Computed values

trigonal Mn6Al2O (P-3m1) by r2SCAN meta-GGA => ρ_calc 5.436 g/cm³, average nearest-neighbor distance 2.184 Å, cell length a 5.607 Å, c-axis length 4.483 Å, average distance from the Mn site to its first coordination shell 2.044 Å
monoclinic RhAu5 (C2/m) by r2SCAN meta-GGA => ρ_calc 17.84 g/cm³, angle between the a and c axes of the conventional cell 104.1 deg
Ti6ZnGa (Pm-3), +3% biaxial strain in the (001) plane by r2SCAN meta-GGA => ρ_calc 5.224 g/cm³, average nearest-neighbor distance 2.615 Å, smallest first-neighbour distance of zinc 2.804 Å, longest center-to-vertex distance in the Zn coordination polyhedron 2.901 Å, εzz (z normal to the (001) plane) -1.520 %
tetragonal Ba4Rh2AgAuN2 (P4/mmm), P4/mmm configuration, 100% heteroatomic pairs by r2SCAN meta-GGA => ρ_calc 7.197 g/cm³, average nearest-neighbor distance 2.599 Å
YPd (Pnma) by GGA-PBEsol => ρ_calc 7.536 g/cm³, average nearest-neighbor distance 2.870 Å, lattice parameter b 4.566 Å, c-axis length 5.497 Å, average distance from the Y site to its 7 nearest neighbors 2.951 Å
trigonal Sn3Zn3Se5Te (P3m1) by r2SCAN meta-GGA => ρ_calc 4.837 g/cm³, average nearest-neighbor distance 2.597 Å, cell length a 4.058 Å, c-axis length 25.86 Å, average distance from the Sn site to its 4 nearest neighbors 3.024 Å
cubic ZrIr7 (Fm-3m) by r2SCAN meta-GGA => ρ_calc 20.05 g/cm³, average nearest-neighbor distance 2.760 Å, cell length a 7.807 Å, average distance from the Zr site to its 12 nearest neighbors 2.760 Å
rhombohedral Ca2Ni6GaC (R-3m) by r2SCAN meta-GGA => ρ_calc 6.073 g/cm³, average nearest-neighbor distance 2.134 Å, cell length a 5.275 Å, c-axis length 17.50 Å, average distance from the Ga site to its 6 nearest neighbors 2.423 Å
rhombohedral Y6FeO12 (R-3) by r2SCAN meta-GGA => ρ_calc 5.213 g/cm³, average nearest-neighbor distance 2.080 Å, cell length a 9.647 Å, c-axis length 9.264 Å, average distance from the Fe site to its 6 nearest neighbors 1.901 Å
tetragonal Sr2ZnF6 (I4/mmm) by HSE06 hybrid DFT => ρ_calc 4.661 g/cm³, average nearest-neighbor distance 2.198 Å, cell length a 4.011 Å, c-axis length 15.71 Å, average distance from the Sr site to its 4 nearest neighbors 2.459 Å
orthorhombic Ba3Si4 (Immm) by r2SCAN meta-GGA => ρ_calc 4.359 g/cm³, average nearest-neighbor distance 2.857 Å, cell length a 4.091 Å, lattice parameter b 5.094 Å, c-axis length 19.16 Å, average distance from the Si site to its first coordination shell 2.419 Å
Hf5MoCo4 (P4/mmm) by r2SCAN meta-GGA => ρ_calc 12.42 g/cm³, average nearest-neighbor distance 2.758 Å, cell length a 3.196 Å, c-axis length 16.03 Å, average distance from the Co site to its 8 nearest neighbors 2.759 Å
triclinic In2GaAl2BAs6 (P1), P1 configuration, 60% heteroatomic pairs by r2SCAN meta-GGA => ρ_calc 4.929 g/cm³, average nearest-neighbor distance 2.368 Å, cell length a 7.994 Å, lattice parameter b 8.059 Å, c-axis length 10.54 Å
hexagonal BaCuSb (P6_3/mmc), (10-10) in-plane biaxial strain of +1.5% by GGA-PBEsol => ρ_calc 6.240 g/cm³, average nearest-neighbor distance 2.910 Å, smallest first-neighbour distance of antimony 2.613 Å, longest center-to-vertex distance in the Sb coordination polyhedron 2.640 Å
Cu2HgPbS4 (I-42m) by r2SCAN meta-GGA => ρ_calc 6.198 g/cm³, average nearest-neighbor distance 2.371 Å, cell length a 5.631 Å, c-axis length 11.21 Å, average distance from the Pb site to its 4 nearest neighbors 2.601 Å
triclinic ordered Mg0.5Cd0.5Mn2SSe2 (P1) by GGA-PBEsol (remark: not the ground state) => ρ_calc 4.217 g/cm³, average nearest-neighbor distance 2.452 Å, cell length a 7.075 Å, lattice parameter b 7.075 Å, c-axis length 7.077 Å, average distance from the Mn site to its 4 nearest neighbors 2.474 Å
hexagonal Bi2CuAgO4 (P-6m2) by r2SCAN meta-GGA => ρ_calc 7.599 g/cm³, average nearest-neighbor distance 2.049 Å, cell length a 3.687 Å, c-axis length 12.13 Å, average distance from the Bi site to its 6 nearest neighbors 2.395 Å
Mo7Ni (P2/m) by GGA-PBEsol => ρ_calc 10.26 g/cm³, average nearest-neighbor distance 2.647 Å, cell length a 2.656 Å, lattice parameter b 8.739 Å, c-axis length 5.179 Å, angle between the a and c axes of the conventional cell 100.3 deg
orthorhombic C2N2Te3 (Pnma) by r²SCAN+D3(BJ) => ρ_calc 4.037 g/cm³, average nearest-neighbor distance 1.643 Å, cell length a 10.21 Å, lattice parameter b 14.66 Å, c-axis length 4.782 Å, average distance from the Te site to its first coordination shell 2.394 Å
trigonal ordered HgS0.5Se0.25Te0.25 (P3m1) by r2SCAN meta-GGA => ρ_calc 7.599 g/cm³, average nearest-neighbor distance 2.625 Å, cell length a 4.353 Å, c-axis length 28.57 Å, average distance from the Hg site to its 4 nearest neighbors 2.674 Å
tetragonal Fe5Ga2Ge (I4/mmm) by GGA-PBEsol => ρ_calc 8.946 g/cm³, average nearest-neighbor distance 2.456 Å, cell length a 5.684 Å, c-axis length 5.646 Å, average distance from the Ga site to its 8 nearest neighbors 2.456 Å
Heusler MnFe2Si, (001) in-plane biaxial strain of -2% by GGA-PBEsol => ρ_calc 7.739 g/cm³, average nearest-neighbor distance 2.387 Å, smallest first-neighbour distance of manganese 2.387 Å, longest center-to-vertex distance in the Mn coordination polyhedron 2.387 Å, εzz (z normal to the (001) plane) 3.376 %
tetragonal ordered Sr0.5Ca0.5CdO2 (I4/mmm) by r2SCAN meta-GGA => ρ_calc 5.688 g/cm³, average nearest-neighbor distance 2.295 Å, cell length a 6.106 Å, c-axis length 6.523 Å, average distance from the Cd site to its 4 nearest neighbors 2.159 Å
tetragonal SrHfSb (I4/mmm) by r2SCAN meta-GGA => ρ_calc 7.333 g/cm³, average nearest-neighbor distance 3.123 Å, cell length a 4.454 Å, c-axis length 17.71 Å, average distance from the Hf site to its 8 nearest neighbors 3.093 Å